## Zr<sub>6</sub>RhSn [Pm-3], platinum-for-rhodium substitution, 1-in-4 replacement
HSE06 results
remark: doubtful: it includes the strain energy of another functional's geometry
substitutional energy: -1.1 eV

## Ba<sub>8</sub>Ir<sub>4</sub>CuAu<sub>3</sub> [R3m]
PBEsol results
cell volume per atom: 36 A^3/atom

## Ni<sub>7</sub>In<sub>3</sub> [C2/m], (100)-oriented surface, slab thickness = 13.0 Å
r2SCAN results
avg. NN distance r<sub>NN</sub>: 2.546 angstrom
separation of the film's two opposite outermost atomic planes: 11.86 angstrom
separation of the closest pair of atoms: 2.468 angstrom

## TiMnSb [Pnma], (010) surface, 7.6 Å film
r2SCAN results
remark: doubtful
magnetic moment: 0.7 μ_B/atom

## CdZn5O6 [Pm], Y substituting for Zn (site 4 of 5), 1 in 10
LDA results
remark: doubtful: it includes the strain energy of another functional's geometry
substitutional energy: -3.8 eV

## Co<sub>2</sub>PtNi<sub>6</sub> [C2/m]
LDA results
electronic DOS in a window of about ±0.4 eV centered on the Fermi energy: 1.375 states/eV per atom
spin polarization around the Fermi energy: -59.24 %
largest local spin magnetic moment μ<sub>spin</sub>: 1.685 μB

## Ga2SSeTe(010) surface [Cc], d_slab = 6.9 Å
sX-LDA results
IP: 6.0 eV

## OsTe<sub>2</sub>, (010)-cut slab, ~13 Å thick
PBEsol results
work function: 4.7 eV

## NpO2F2 [R-3m]
rev-vdW-DF2 results
a-axis length: 4.189 angstrom
lattice constant c: 15.25 angstrom
volumetric mass density: 6.600 g/cm³
avg. NN distance r<sub>NN</sub>: 2.034 angstrom
mean spacing of neighbouring layers: 5.084 angstrom
experiment: a = 4.178, c = 15.8 Å (UO2F2 type), density 6.41 g/cm³ (calculated from X-ray cell, X-ray diffraction)

## orthorhombic InS, iridium-for-indium substitution, 1-in-16 replacement
r2SCAN results
remark: doubtful: it includes the strain energy of another functional's geometry
substitutional energy: 1.7 eV

## LiRaAgAs<sub>2</sub> [I-4m2], lead-for-arsenic substitution, 1-in-10 replacement
r2SCAN results
a-axis length: 4.715 angstrom
lattice constant c: 10.94 angstrom
average of the 5 shortest interatomic distances from the doping site: 2.859 angstrom
volumetric strain based on volume per atom: 2.480 %

## LaNb<sub>2</sub>Al<sub>4</sub> [I4/mmm], (100)-oriented surface, slab thickness = 14.0 Å
HSE03 results
work function: 4.3 eV

## IrCuAl2 [Fm-3m], Pb substituting for Al, 1 in 16
HSE06 results
electronic DOS in a window of about ±0.4 eV centered on the Fermi energy: 0.310 states/eV per atom

## Sc<sub>3</sub>Pd<sub>2</sub>PtSn<sub>3</sub> [P-6]
r2SCAN results
R at 589 nm: 53.72 %
n at 589 nm: 3.999
extinction coefficient k at 589 nm: 3.094
n at 193 nm: 1.470
extinction coefficient k at 193 nm: 2.208

## YScSb [P4/nmm], (100) surface, 6.4 Å film
HSE06 results
electronic DOS in a window of about ±0.2 eV centered on the Fermi energy: 0.922 states/eV per atom

## Li2IrCl6 [R-3], sheet, 2-layer stack
optB86b-vdW results
remark: doubtful: the smearing may have much effect on the result
largest local spin magnetic moment μ<sub>spin</sub>: 0.597 μB

## ScTi2Al4 [I4/mmm], W substituting for Ti, 1 in 8
PBEsol results
electronic DOS in a window of about ±0.4 eV centered on the Fermi energy: 0.793 states/eV per atom

## CaMgGa<sub>2</sub> [Fm-3m], (110)-oriented surface, slab thickness = 7.3 Å
SG4 results
remark: doubtful: it includes the strain energy of another functional's geometry
surface energy γ: 0.8 J/m²

## SrAu<sub>2</sub>P [I-4m2], (100)-oriented surface, slab thickness = 6.5 Å
PBEsol results
calculated band gap: 0.0 eV

## SrSn<sub>5</sub> [Immm], (010)-oriented surface, slab thickness = 13.9 Å
PBEsol results
remark: doubtful
electronic DOS in a window of about ±0.2 eV centered on the Fermi energy: 0.582 states/eV per atom

## wurtzite CdTe [P63mc], Be substituting for Cd, 1 in 18
SevenNet-0 (machine-learned potential) results
substitutional energy: 0.4 eV

## ScInSe2 [R-3m], (11-20) surface, 5.8 Å film
SevenNet-0 (machine-learned potential) results
surface energy γ: 0.5 J/m²

## ZrSe<sub>2</sub>I<sub>2</sub> [C2/m]
SCAN+rVV10 results
remark: doubtful
electron effective mass: 1.13 m_e

## SrMg2As2 [P-3m1], (11-20) surface, 8.8 Å film
vdW-DF-cx results
IP: 4.1 eV

## Pt<sub>4</sub>Ni<sub>5</sub>, (100)-cut slab, roughly 8 Å in thickness, a {110} face of the cubic parent, outermost nickel substituted with iron
HSE06 results
remark: doubtful: the cells may be in different spin or electronic states, so their differences needn't come from the stated change
work function: 4.1 eV

## CaBe2Ge2-type ThCo<sub>2</sub>P<sub>2</sub>, (100)-oriented surface, slab thickness = 4.0 Å
PBEsol results
largest local spin magnetic moment μ<sub>spin</sub>: 0.000 μB

## Y<sub>3</sub>Sc<sub>4</sub>N<sub>7</sub> [Imm2], silicon-for-nitrogen substitution (site 3 of 7), 1-in-14 replacement
HSE06 results
remark: doubtful
total spin magnetic moment of the cell: 0.500 μB
largest local spin magnetic moment μ<sub>spin</sub>: 0.122 μB

## NaAgV2O4F4 [P2/c], Mo substituting for V, 1 in 8
PBEsol results
total spin magnetic moment of the cell: 1 μB
largest local spin magnetic moment μ<sub>spin</sub>: 0.553 μB

## Rb2TeCl2Br4 [I4/m]
PBEsol results
cell volume per atom: 33 A^3/atom

## SiO<sub>2</sub> [P6<sub>2</sub>22]
r2SCAN results
E<sub>form</sub>: -3.0 eV per atom
experiment: SiO2 (phase not stated): formation enthalpy -910.9 kJ/mol, or -3.147 eV/atom (298.15 K, solid)

## Hf<sub>6</sub>ZrTiN<sub>2</sub> [Fm-3m]
HISS results
electronic DOS in a window of about ±0.4 eV centered on the Fermi energy: 0.717 states/eV per atom
VRH shear modulus G: 94.83 GPa
Young's modulus E in the Hill approximation: 236.8 GPa
largest normal-mode wavenumber at the simulation cell's Brillouin-zone center: 533.0 cm^-1
Poisson's ratio ν<sub>H</sub> in the Hill approximation: 0.249
longitudinal acoustic velocity (polycrystalline average): 4.988 km s⁻¹

## SrNiF<sub>4</sub>, (010)-cut slab, roughly 7 angstroms thick, using the ordered phase's crystallographic axes, outermost fluorine atoms replaced by bromine
r2SCAN results
largest local spin magnetic moment μ<sub>spin</sub>: 1.707 μB